| Crystal | Symmetry | System | Method | Remark | Result |
|---|---|---|---|---|---|
| (Dy, F) co-doped anatase TiO2 (1 Dy_Ti + 1 F_O in 16 f.u.) | - | lowest-energy configuration found, zero stress, space group Pm, axes of the ideal anatase cell with a ≤ b | r2SCAN+rVV10 | not checked against measurements; functionals give different space groups; includes local shifts around the defects | mean polar displacement of Ti along a 0.000 Å; mean polar displacement of Ti along b 0.007 Å; mean polar displacement of Ti along c 0.021 Å |
| monoclinic hafnia | P2_1/c, #14 | interstitial copper neighboring a substitutional scandium impurity at the hafnium site, net magnetization 0 μB (q = +2), 1 μB (q = +1) | HSE06 | such values missed their lab check | emission width at 0 K (electron capture at charge +2) 0.59 eV |
| tantalum monocarbide (TaC) | Fm-3m, #225 | palladium diffusion via vacancies, substitutional on the C site, paired with a C vacancy, chemical potentials limited by the elemental phases or spontaneous vacancy formation, competing compounds neglected | RPBE on r2SCAN geometries | the same calculation in r2SCAN missed its lab check; diffusion in real samples may be far faster | activation energy of diffusion with equilibrium vacancies (Ta-rich) 2.93 eV; activation energy of diffusion with equilibrium vacancies (C-rich) 3.35 eV |
| amorphous GaZnO_x (Ga/Zn = 2/1) | - | O atom (bonded to 2 Ga and 1 Zn; 2.79 Å from the defect) at an O vacancy holding one H (charge +1; as H on metal; the missing O was bonded to 2 Ga and 2 Zn; nearest metals Ga at 1.7 Å, Ga at 2.2 Å, Zn at 2.5 Å, Zn at 2.5 Å and Zn at 2.9 Å) | HSE06 on r2SCAN geometries | such values missed their lab check; a learned potential made the glass | quadrupole coupling C_Q of ¹⁷O 5.25 MHz |
| a Ge dangling bond (backed by two Si and one Ge) near the interface of SiO2 on relaxed Si0.5Ge0.5(001) | - | 0.5 Å into the Si0.5Ge0.5 from interface 2, total charge 0, reaction: Ge• + HCl → Ge-Cl + H | HSE06 + transition-state theory with a kT/h prefactor | one path at one site in one model; a route with other bond changes is lower; the released atom ends up bonded, not free; not checked against measurements | log10 of the zero-point-corrected forward rate per second (at 125 °C) 6.7; log10 of the zero-point-corrected forward rate per second (at 400 °C) 9.5; log10 of the zero-point-corrected reverse rate per second (at 125 °C) -0.9; log10 of the zero-point-corrected reverse rate per second (at 400 °C) 5.0 |
| reaction Ru(acac)2(CO)2* → Ru(acac)2(CO)* + CO* on Ru(10-15) precovered with 1.2 acac per nm² | - | 1.69 nm² cell, acac: acetylacetonate | rev-vdW-DF2 | - | Ru-C distance in the transition state (breaking bond) 2.38 Å; magnitude of the transition state's imaginary frequency (rigid slab) 190 cm-1; net Bader charge on the adsorbate in the transition state -1.40 e; zero-point correction to the forward barrier -0.02 eV |
| zinc-blende boron arsenide | - | substitutional tin impurity at the boron site, most stable configuration of each charge state | r2SCAN | not checked against measurements | relaxation volume (charge +1, Fermi level at the valence band top) 25.1 Å³; relaxation volume (charge +1, Fermi level at the conduction band bottom) 24.0 Å³; slope of the formation energy with tensile biaxial strain in the (001) plane (charge +1, Fermi level at the valence band top) -339 meV/%; slope of the formation energy with tensile strain under uniaxial stress along [110] (charge +1, Fermi level at the valence band top) -167 meV/% |
| 4H-silicon carbide | P6_3mc, #186 | substitutional aluminum impurity at the silicon site neighboring a substitutional aluminum impurity at the silicon site, 4H polytype, charge 0, spin 1, on the quasi-cubic site of Si and the quasi-cubic site of Si, about Cs symmetry, nucleus: Si with 4 C at 1.83 to 1.90 Å, 1.83 Å from the atom with the most spin | r2SCAN on HSE06 geometries | the ground state is unsure; probably depends on the cell's size; the isotropic part lacks core polarization | isotropic ²⁹Si hyperfine coupling a 12.5 MHz; axial ²⁹Si hyperfine coupling b (A∥ = a + 2b) -0.13 MHz |